DFT results

[PBEsol] CaY2GeO6 [#148]: formation energy from the elements = -2.93 eV per atom
[r2SCAN] Sr6Bi3I2Br [#12]: formation energy from the elements = -1.57 eV per atom